At the DFT-r2SCAN level, an O atom (bonded to 3 Zn at 1.93 to 1.97 Å) in a-In-Zn-O (cation ratio In:Zn = 1:1) (quenched structure 1, no defects) (remark: such values missed their lab check; a learned potential made the glass) shows a C_Q(¹⁷O) of 4.51 MHz and an EFG asymmetry parameter η of 0.56.
According to DFT-r2SCAN, an O atom (bonded to 1 In, 1 Ga and 1 Zn at 1.81 to 2.12 Å) in non-crystalline InGaZnO4 formed by cooling at 270 kelvin per picosecond (quenched structure 2, no defects) (remark: such values missed their lab check; a learned potential made the glass) has a C_Q(¹⁷O) of 5.30 MHz and an EFG asymmetry parameter η of 0.40.
According to HSE06 on r2SCAN geometries, an O atom (bonded to 4 In at 2.18 to 2.31 Å) (the higher in coupling of 2 such) in amorphous In-Ga oxide (In:Ga = 3:1) (defect-free, quenched sample 2) (remark: such values missed their lab check; a learned potential made the glass) has a C_Q(¹⁷O) of -2.78 MHz.
At the DFT-r2SCAN level, an O atom (bonded to 3 In and 1 Ga at 2.05 to 2.24 Å) in a-In-Ga-O (cation ratio In:Ga = 2:1) (quenched structure 1, no defects) (remark: such values missed their lab check; a learned potential made the glass) shows a C_Q(¹⁷O) of -2.01 MHz and an EFG asymmetry parameter η of 0.66.
According to r2SCAN with semicore states, an O atom (bonded to 2 In and 2 Ga at 1.97 to 2.22 Å) in amorphous In-Ga-Zn oxide (In:Ga:Zn = 2:3:1) (defect-free, quenched sample 2) (remark: such values missed their lab check; a learned potential made the glass; the sign means little, as η is near 1) has a C_Q(¹⁷O) of -2.27 MHz.
At the HSE06 on r2SCAN geometries level, an O atom (bonded to 1 In, 1 Ga and 1 Zn; 3.44 Å from the defect) at an O vacancy holding one H (charge -1; as H on metal; the missing O was bonded to 1 In, 1 Ga and 1 Zn; nearest metals Ga at 2.1 Å, Zn at 2.3 Å, Zn at 3.1 Å, In at 3.4 Å and Zn at 3.5 Å) in amorphous In-Ga-Zn oxide (In:Ga:Zn = 1:3:6) (remark: such values missed their lab check; a learned potential made the glass; it may ionize in a larger cell; metals trap two of the electrons, and in HSE06 such forms are almost never as stable as charge +1) shows a C_Q(¹⁷O) of 5.54 MHz.
At the DFT-r2SCAN level, an O atom (bonded to 1 In and 2 Zn; 2.60 Å from the defect) at interstitial H (charge -1; as H on metal; nearest metals Zn at 1.6 Å, In at 1.9 Å, Zn at 2.7 Å, Zn at 2.8 Å and Zn at 2.8 Å) in a-In-Zn-O (cation ratio In:Zn = 1:2) (remark: such values missed their lab check; a learned potential made the glass; the structure isn't a minimum in HSE06; usually not the lowest form at this charge) shows a C_Q(¹⁷O) of 3.33 MHz and an EFG asymmetry parameter η of 0.30.
At the HSE06 on r2SCAN geometries level, an O atom (bonded to 4 Zn; 2.62 Å from the defect) at interstitial H (charge -1; as H on metal; nearest metals Zn at 1.7 Å, Zn at 1.7 Å, In at 2.6 Å, Zn at 2.8 Å and Zn at 3.0 Å) in a-In-Zn-O (cation ratio In:Zn = 1:3) (remark: such values missed their lab check; a learned potential made the glass; usually not the lowest form at this charge; includes a lasting rearrangement of the glass) shows a C_Q(¹⁷O) of 3.14 MHz.
At the LAK on r2SCAN geometries level, an O atom (bonded to 1 In, 1 Ga and 1 Zn; 3.08 Å from the defect) at an O vacancy holding two H (charge +2; as one H on metal and a hydroxyl; the missing O was bonded to 2 Ga and 1 Zn; nearest metals Ga at 1.9 Å, Ga at 2.0 Å, Zn at 2.9 Å, Ga at 3.3 Å and Ga at 3.3 Å) in a-In–Ga–Zn–O with cation ratio In:Ga:Zn = 1:3:2 (remark: such values missed their lab check; a learned potential made the glass) shows a C_Q(¹⁷O) of 4.72 MHz.
According to HSE06 on r2SCAN geometries, an O atom (bonded to 1 In and 3 Zn; 3.36 Å from the defect) at interstitial H (charge +1; as a hydroxyl; nearest metals In at 2.3 Å, Zn at 2.5 Å, In at 2.6 Å, Zn at 3.0 Å and In at 3.1 Å) in a-In–Ga–Zn–O with cation ratio In:Ga:Zn = 2:1:3 (remark: such values missed their lab check; a learned potential made the glass) has a C_Q(¹⁷O) of 1.84 MHz.
At the LAK on r2SCAN geometries level, an O atom (bonded to 4 Zn; 3.32 Å from the defect) at interstitial H (charge -1; as a hydroxyl; nearest metals Zn at 2.5 Å, Zn at 2.5 Å, Zn at 2.5 Å, Zn at 2.6 Å and Zn at 3.1 Å) in a-In–Ga–Zn–O with cation ratio In:Ga:Zn = 1:1:4 (remark: such values missed their lab check; a learned potential made the glass; metals trap two of the electrons, and in HSE06 such forms are almost never as stable as charge +1; the sign means little, as η is near 1) shows a C_Q(¹⁷O) of -1.45 MHz.
At the LAK on r2SCAN geometries level, an O atom (bonded to 2 Ga and 1 Zn at 1.82 to 1.98 Å) (the lower in coupling of 2 such) in a-Ga-Zn-O (cation ratio Ga:Zn = 1:2) (quenched structure 1, no defects) (remark: such values missed their lab check; a learned potential made the glass) shows a C_Q(¹⁷O) of 4.31 MHz.
According to DFT-r2SCAN, an O atom (bonded to 3 In and 1 Ga at 1.88 to 2.43 Å) in amorphous In-Ga-Zn oxide (In:Ga:Zn = 2:2:1) (defect-free, quenched sample 7) (remark: such values missed their lab check; a learned potential made the glass) has a C_Q(¹⁷O) of -3.22 MHz and an EFG asymmetry parameter η of 0.61.
According to LAK on r2SCAN geometries, an O atom (bonded to 2 In and 1 Ga; 3.28 Å from the defect) at an O vacancy holding one H (charge -1; as H on metal; the missing O was bonded to 2 In and 2 Zn; nearest metals Ga at 1.6 Å, In at 1.6 Å, Zn at 2.1 Å, Ga at 3.2 Å and Zn at 3.4 Å) in a-In–Ga–Zn–O with cation ratio In:Ga:Zn = 3:1:1 (remark: such values missed their lab check; a learned potential made the glass; it may ionize in a larger cell; metals trap two of the electrons, and in HSE06 such forms are almost never as stable as charge +1) has a C_Q(¹⁷O) of 2.07 MHz.
According to LAK on r2SCAN geometries, an O atom (bonded to 1 In and 3 Ga; 3.48 Å from the defect) at interstitial H (charge -1; as a hydroxyl; nearest metals Ga at 2.5 Å, In at 2.6 Å, Ga at 2.7 Å, Ga at 3.0 Å and Ga at 3.1 Å) in a-In-Ga-O (cation ratio In:Ga = 1:5) (remark: such values missed their lab check; a learned potential made the glass; metals trap two of the electrons, and in HSE06 such forms are almost never as stable as charge +1) has a C_Q(¹⁷O) of -2.59 MHz.
According to DFT-r2SCAN, an O atom (bonded to 4 In; 1.73 Å from the defect) at interstitial H (charge -1; as a hydroxyl; nearest metals In at 2.3 Å, Zn at 2.3 Å, In at 2.4 Å, In at 2.5 Å and In at 2.9 Å) in a-In-Zn-O (cation ratio In:Zn = 2:1) (remark: such values missed their lab check; a learned potential made the glass; it may ionize in a larger cell; metals trap two of the electrons, and in HSE06 such forms are almost never as stable as charge +1; includes a lasting rearrangement of the glass) has a C_Q(¹⁷O) of -1.88 MHz and an EFG asymmetry parameter η of 0.78.